rhombohedral CdMnTe₂ (R3m) by r2SCAN+rVV10 -> compression modulus 42 GPa [lab value: Cd0.5Mn0.5Te (alloy, zincblende, F-43m): bulk modulus = 40 GPa (ultrasonic)]
rhombohedral Ni₂Sb₃ (R-3c) by r²SCAN -> compression modulus 100 GPa
monoclinic CoSbAs (P2₁/c) by r²SCAN -> compression modulus 124 GPa
olivine LiMgPO₄ by r²SCAN -> compression modulus 97 GPa
cubic Ni₂TiO₄ (Fd-3m) by r²SCAN -> compression modulus 200 GPa
KNaLaNbO5 (P4/nmm) by r²SCAN -> compression modulus 79 GPa
monoclinic Hf₃Ni₄As₄ (Pm) by r²SCAN -> compression modulus 150 GPa
orthorhombic Ti₄MoCo (Cmmm) by r²SCAN -> compression modulus 135 GPa
orthorhombic KAs (P2₁2₁2₁) by r²SCAN -> compression modulus 18 GPa
cubic TiMnFe₄ (F-43m) by r²SCAN -> compression modulus 155 GPa
rhombohedral YAl₃Ge₃ (R-3) by r²SCAN -> compression modulus 67 GPa
hexagonal TiGa₆ (P6₃/mmc) by r²SCAN -> compression modulus 90 GPa
orthorhombic Ti₆SiC₄ (Cmcm) by r²SCAN -> compression modulus 205 GPa
antifluorite Rb2O (Fm-3m) by r²SCAN -> compression modulus 28 GPa
Cu4O3 (I41/amd) by r²SCAN -> compression modulus 140 GPa
MgHgSn2P4 (I-4) by r²SCAN -> compression modulus 64 GPa
orthorhombic Ti₃CSb (Imma) by r²SCAN -> compression modulus 159 GPa
Fe5B2 (C2/c) by r²SCAN -> compression modulus 199 GPa
triclinic NaC₃H₁₀P₂O₇N·H₂O (P-1) by r2SCAN+rVV10 -> compression modulus 32 GPa
tetragonal Li₂CeMnO₄ (I-4m2) by r2SCAN+U -> compression modulus 93 GPa
monoclinic PbPr₂Si₂Se₈ (Cc) by r²SCAN -> compression modulus 38 GPa
triclinic MnGa₂ (P-1) by r²SCAN -> compression modulus 73 GPa
triclinic Li₆Sn₂O₇ (P-1) by r²SCAN -> compression modulus 94 GPa
pilsenite (Bi₄Te₃) (R-3m) by DFT-LDA -> compression modulus 45 GPa
tetragonal CuAlSnSe₄ (I-4) by r²SCAN -> compression modulus 39 GPa
cubic In₃O₄ (Fd-3m) by r²SCAN -> compression modulus 142 GPa
monoclinic CuMnTeO₆ (Pc) by r2SCAN+U -> compression modulus 196 GPa
tetragonal Cd₂MnTe₃ (I-4m2) by r2SCAN+rVV10 -> compression modulus 42 GPa
orthorhombic PbAl₂O₄ (Ama2) by r²SCAN -> compression modulus 74 GPa
Fe13Ge2 (P-1) by GGA-PBEsol -> compression modulus 198 GPa
rhombohedral MnTiO₃ (R3c) by r2SCAN+U -> compression modulus 172 GPa [lab value: bulk modulus = 158 GPa (LiNbO3 structure (MnTiO3-II), single crystal, isothermal, K' assumed 4, diamond anvil cell XRD)]
cubic Sc₃CdN (Pm-3m) by r²SCAN -> compression modulus 111 GPa